compound; symmetry; functional; Re(ε) at 633 nm; imaginary part of the dielectric function at 633 nm
Cu2Te3; C2/m, monoclinic; r2SCAN+rVV10; -13; 15
YbPt2Si2; I4/mmm, tetragonal; r2SCAN meta-GGA; -7.7; 12